Simulation summary

rVV10 predicts that C6H18Cr2N12 (No. 148) (remark: doubtful: two programs disagree under rVV10) has a hole conductivity effective mass (directional harmonic mean) of 7.219 m0.

DD-r2SCANH gives CaO6SeZr (No. 149) (on the lattice of CaZrTeO6) a theoretical minimum direct energy gap of 4.575 eV.

GGA-PBEsol predicts that NiPt5 (No. 123) has a mass density of 20.06 g/cm3, a nearest-neighbor distance averaged over all atoms of 2.662 Å, an a-axis lattice constant of 2.746 Å, a c lattice constant of 11.36 Å and a Ni-site bond length averaged over the 12 nearest neighbours of 2.635 Å.

GGA-PBEsol predicts that Al2GeS (No. 122) (at 4 GPa) has an atomic volume of 20.8 Å³ per atom.